Formula  Symmetry  Case  Theory  Remark  Result
Ta2Co3Cu  R-3m  -  DFT (LDA)  -  average DOS within approximately ±0.2 eV of the Fermi level 1.075 states/eV per atom
Hf5Si2N3  R-3m  on the lattice of Hf5Al2N3  N12  -  average DOS within approximately ±0.2 eV of the Fermi level 0.312 states/eV per atom
ordered TiIn0.5Al0.5  P4/mmm  under biaxial strain of +1.6% in the (100) plane  DFT (r2SCAN)  -  average DOS within approximately ±0.2 eV of the Fermi level 0.750 states/eV per atom; mean Fermi velocity ⟨v_F⟩ 3.385 10⁵ m/s; E_strain 6.671 meV per atom; average in-plane stress (tensile positive) 3.601 GPa
Ta3Cr2Mo4  P-3m1  -  r2SCAN+SOC  -  average DOS within approximately ±0.2 eV of the Fermi level 0.560 states/eV per atom
AlNi6Ga  P4/mmm  -  DFT (LDA)  -  average DOS within approximately ±0.2 eV of the Fermi level 1.075 states/eV per atom; spin polarisation near the Fermi level -23.80 %; largest local spin magnetic moment μ_spin 0.195 Bohr magnetons
Nb3Al2  P4/mbm  external pressure of 10 GPa  LAK  -  average DOS within approximately ±0.2 eV of the Fermi level 0.339 states/eV per atom
Pb2Te5  C2/m  -  WC  doubtful: it relaxed to a cell whose proportions differ from the given one's by over 8%  average DOS within approximately ±0.2 eV of the Fermi level 0.398 states/eV per atom
ReRuFeAl  F-43m  -  optPBE-vdW  -  average DOS within approximately ±0.2 eV of the Fermi level 0.975 states/eV per atom; mean Fermi velocity ⟨v_F⟩ 2.036 10⁵ m/s; spin polarisation near the Fermi level 65.53 %; polycrystalline shear modulus in the Voigt-Reuss-Hill approximation 40.58 GPa; Young's modulus (Voigt–Reuss–Hill average) 115.0 GPa; elastic stiffness coefficient c11 239.9 GPa
CaIrPb2  Cmcm  +2% biaxial strain parallel to (001), zero out-of-plane strain  HSEsol  -  average DOS within approximately ±0.2 eV of the Fermi level 0.404 states/eV per atom; E_strain 9.526 meV per atom; average in-plane stress (tensile positive) 3.107 GPa
Co3Ni  I4/mmm  -  PBEsol+SOC  -  average DOS within approximately ±0.2 eV of the Fermi level 1.021 states/eV per atom; largest local spin magnetic moment μ_spin 1.642 Bohr magnetons; max. abs. orbital moment on a single atom 0.070 Bohr magnetons
lanthanum carbide  Fm-3m  at the lattice parameters of LaN2  hybrid DFT (HSE06)  -  average DOS within approximately ±0.2 eV of the Fermi level 0.680 states/eV per atom; mean Fermi velocity ⟨v_F⟩ 6.676 10⁵ m/s
NiAuPd3Ag  P-6m2  -  DFT (LDA)  -  average DOS within approximately ±0.2 eV of the Fermi level 1.571 states/eV per atom; spin polarisation near the Fermi level -53.84 %; largest local spin magnetic moment μ_spin 0.654 Bohr magnetons